| Formula | Space group | System | Functional | Remark | Result |
|---|---|---|---|---|---|
| MgSnSi$_{2}$O$_{6}$ | - | 2D sheet, two monolayers in the same orientation, tin above magnesium | MS1 | doubtful | E$_{vac}$ − E$_{VBM}$ 2.33 eV |
| hexagonal LaAmI$_{6}$ | No. 174 | periodic 1/1 multilayer | PBEsol+U | - | maximum atom-resolved spin moment 6.232 μB |